First-principles data

gas-phase abstraction Cu(P(CH3)3)Cp + CH3 → Cu(P(CH2)(CH3)2)Cp + CH4 by transition-state theory with Eckart tunneling on ωB97M-V//ωB97X-D3(BJ) (remark: not checked against measurements) → log10 k at 100 °C (high-pressure limit, k in cm³ molecule⁻¹ s⁻¹) -19.3, log10 k at 200 °C (high-pressure limit, k in cm³ molecule⁻¹ s⁻¹) -18.2, log10 k at 300 °C (high-pressure limit, k in cm³ molecule⁻¹ s⁻¹) -17.4, log10 k at 400 °C (high-pressure limit, k in cm³ molecule⁻¹ s⁻¹) -16.8
gas-phase reaction Hf(CH3)2Cp2 + SiH(NH2)3 → HfH(CH3)2Cp + Si(NH2)3(cyclo[CHCHCHCHCH]), second reactant: a molecular model of a hydride on nitride; surface modeled: silicon nitride by transition-state theory with Eckart tunneling on PW6B95-D3(BJ)//ωB97X-D3(BJ) (remark: not checked against measurements; another of the model's groups binds in the highest saddle, which may lie too low) → log10 k at 100 °C (high-pressure limit, k in cm³ molecule⁻¹ s⁻¹) -35.8, log10 k at 200 °C (high-pressure limit, k in cm³ molecule⁻¹ s⁻¹) -31.8, log10 k at 300 °C (high-pressure limit, k in cm³ molecule⁻¹ s⁻¹) -29.2, log10 k at 400 °C (high-pressure limit, k in cm³ molecule⁻¹ s⁻¹) -27.3
protonolysis reaction SiBr3I(g) + HI(g) → SiBr2I2(g) + HBr(g) by transition-state theory with Eckart tunneling on CCSD(T)//ωB97X-D3(BJ) (remark: the same calculation in ωB97M-V missed its lab check on rates; its basis overbinds saddles with such heavy atoms, so the barrier is probably too low) → log10 k at 100 °C (high-pressure limit, k in cm³ molecule⁻¹ s⁻¹) -37.9, log10 k at 200 °C (high-pressure limit, k in cm³ molecule⁻¹ s⁻¹) -32.7, log10 k at 300 °C (high-pressure limit, k in cm³ molecule⁻¹ s⁻¹) -29.2, log10 k at 400 °C (high-pressure limit, k in cm³ molecule⁻¹ s⁻¹) -26.7
the gas-phase abstraction ScBr3 + GeH3 → ScBr2 + GeH3Br by transition-state theory with Eckart tunneling on PW6B95-D3(BJ)//ωB97X-D3(BJ) (remark: not checked against measurements; in ωB97M-V at 300 °C it's limited by the products' separation, so only an upper bound; a lower saddle may exist; overstated, as the saddle lies below the reactants) → log10 k at 100 °C (high-pressure limit, k in cm³ molecule⁻¹ s⁻¹) -19.9, log10 k at 200 °C (high-pressure limit, k in cm³ molecule⁻¹ s⁻¹) -17.7, log10 k at 300 °C (high-pressure limit, k in cm³ molecule⁻¹ s⁻¹) -16.3, log10 k at 400 °C (high-pressure limit, k in cm³ molecule⁻¹ s⁻¹) -15.2